{"formula": "SrPbGeO4", "sg": "P212121", "xc": "HSE06", "calculated minimum direct band gap [eV]": 4.84, "calculated band gap including spin-orbit coupling [eV]": 4.49, "calculated smallest same-k valence-to-conduction gap with SOC [eV]": 4.50}
{"formula": "ordered TiIBr0.5Cl0.5", "sg": "Pmn21, orthorhombic", "xc": "HSE06", "calculated minimum direct band gap [eV]": 2.64, "calculated band gap including spin-orbit coupling [eV]": 2.56}
{"formula": "KClF", "sg": "I4/mmm, tetragonal", "xc": "HSE06", "calculated minimum direct band gap [eV]": 4.48, "calculated band gap including spin-orbit coupling [eV]": 4.38}
{"formula": "Ta2Bi2CaO9", "sg": "C2/m, monoclinic", "xc": "HSE06", "calculated minimum direct band gap [eV]": 4.15, "calculated band gap including spin-orbit coupling [eV]": 3.55, "calculated smallest same-k valence-to-conduction gap with SOC [eV]": 4.16}
{"formula": "GaCuI4", "sg": "I-4, tetragonal", "xc": "HSE06", "calculated minimum direct band gap [eV]": 2.92, "calculated band gap including spin-orbit coupling [eV]": 2.50, "calculated smallest same-k valence-to-conduction gap with SOC [eV]": 2.63}
{"formula": "Cs2MgGeBr6", "sg": "Fm-3m", "xc": "HSE06", "calculated minimum direct band gap [eV]": 3.57, "calculated band gap including spin-orbit coupling [eV]": 3.09}
{"formula": "NiBaS2", "sg": "Cmcm, orthorhombic", "xc": "HSE06", "calculated minimum direct band gap [eV]": 1.66, "calculated band gap including spin-orbit coupling [eV]": 1.65, "calculated smallest same-k valence-to-conduction gap with SOC [eV]": 1.65}
{"formula": "Ag2MgSnTe4", "sg": "I-4", "xc": "r²SCAN+rVV10", "calculated minimum direct band gap [eV]": 0.65, "calculated band gap including spin-orbit coupling [eV]": 0.48}
{"formula": "ZrYSbO6", "sg": "P-31c, trigonal", "xc": "HSE06", "calculated minimum direct band gap [eV]": 5.45, "calculated band gap including spin-orbit coupling [eV]": 5.45, "calculated smallest same-k valence-to-conduction gap with SOC [eV]": 5.45}
{"formula": "GdAuO3", "sg": "Pbcm", "xc": "HSE06", "calculated minimum direct band gap [eV]": 3.67, "calculated band gap including spin-orbit coupling [eV]": 3.63}
{"formula": "RaCeCuS3", "sg": "Cmcm", "xc": "HSE06", "calculated minimum direct band gap [eV]": 2.40}
{"formula": "C5H8NO4Tl", "sg": "P21", "xc": "HSE06", "calculated minimum direct band gap [eV]": 4.99, "calculated band gap including spin-orbit coupling [eV]": 4.51, "calculated smallest same-k valence-to-conduction gap with SOC [eV]": 4.82}